LuScIn2N4 (P2/m); GGA-PBEsol (remark: without LO-TO splitting); top optical phonon: 592 cm⁻¹
Ca2Cu3 (P-3m1); r²SCAN; resistivity times mean free path, ρλ (along c): 23.02 10⁻¹⁶ Ω m²
LaYGaSn (Amm2); r²SCAN; electron-phonon coupling constant λ: 0.427; electrons' mean free path at 300 K: 3.391 nm
Sr2Si2As3P (C2); GGA-PBEsol; longitudinal speed of sound in a polycrystal: 4.367 km/s; transverse speed of sound in a polycrystal: 2.274 km/s; elastic Debye temperature: 262.4 K
NbMo2In9 (Fmmm); GGA-PBEsol; energy of mixing from MoIn3 and NbIn3 in the I4/mmm structure: 3.252 meV/atom; Poisson's ratio (Hill average): 0.305; longitudinal speed of sound in a polycrystal: 4.325 km/s; transverse speed of sound in a polycrystal: 2.290 km/s; elastic Debye temperature: 281.4 K
zinc pyroarsenate (C2/m), at the lattice parameters of Mn2As2O7; HSE; theoretical band gap: 3.98 eV
TaNb5As2P4 (Imm2), under biaxial strain of -1% in the (001) plane; GGA-PBEsol (remark: without LO-TO splitting); top optical phonon: 393 cm⁻¹
niobium subnitride (R-3m); r²SCAN; volume: 13.6 Å³ per atom
AuInBi (P63mc); MS-B86bl; density of states within about 0.2 eV of the Fermi level: 0.471 states/eV per atom
Co3Al (Fm-3m); HSE; volume: 11.9 Å³ per atom
baria (P6_3/mmc), wurtzite-type initial configuration; PET-MAD-S 1.6 (machine-learned potential); volume: 24.5 Å³ per atom
NaSnAs (P6_3mc); rev-vdW-DF2; shear modulus (Hill average): 17.06 GPa; Young's modulus (Hill average): 42.57 GPa; elastic constant C11: 64.83 GPa; elastic constant C12: 15.40 GPa; elastic constant C13: 17.14 GPa
AlB2P2Sb (P3m1), at the lattice parameters of GaB2P2Sb; DFT-LDA; theoretical band gap: 0.34 eV
indium mononitride (F-43m), under biaxial strain of -4.5% in the (110) plane; SevenNet-l3i5 (machine-learned potential); energy relative to the unstrained cell: 43.34 meV/atom; mean in-plane stress, positive in tension: -9.460 GPa
AlSn3Cu2 (Fmm2); PET-OMat-S (machine-learned potential); shear modulus (Hill average): 18.88 GPa; Young's modulus (Hill average): 51.44 GPa; highest zone-centre vibration of the computed cell: 170.6 cm⁻¹; energy of mixing from Al2Cu and Sn2Cu in the I4/mcm structure: 64.68 meV/atom; Poisson's ratio (Hill average): 0.362; longitudinal speed of sound in a polycrystal: 3.501 km/s
ZrTiN2 (Pmmn); GGA-PBEsol; elastic Debye temperature: 767.0 K